Formula & Symmetry & System & Method & Remark & Result \\
\hline
O1-nickel dioxide & - & point defect $\mathrm{Zn_{Ni}}$, 16.7% Zn-doped & r²SCAN+D3(BJ) & - & net spin moment of the cell 2 μB; largest spin moment on one atom 0.274 μB \\
ordered Hg$_{0.5}$Zn$_{0.5}$S$_{0.25}$Te$_{0.75}$(010) surface & No. 8 & thickness t = 4.3 Å & PBEsol & - & electron affinity 3.5 eV \\
V$_{4}$MoIr$_{5}$(110) surface & No. 123 & thickness t = 3.9 Å & r²SCAN+SOC & - & work function 4.7 eV \\
Bi$_{3}$Se$_{4}$ & No. 166 & point defect $\mathrm{Ti_{Bi}}$ (site 1 of 2), sublattice concentration 1/12 & PET-OMat-S (machine-learned potential) & doubtful: it includes the strain energy of another functional's geometry & substitution energy -0.8 eV \\